| Compound | System | Theory | Remark | Thermodynamically stable charge state over the entire 4H-SiC band gap [e] |
|---|---|---|---|---|
| Si dangling bond (backed by three C) with added SH near the interface of SiO2 on the polar faces of 4H-SiC (model 3) | 0.7 Å into the 4H-SiC from interface 1, the Si face, (0001), of 4H-SiC against SiO2 | r²SCAN | one site in one model; shallow levels aren't counted; a lower structure may be missing; its depth differs with its charge | 0.00 |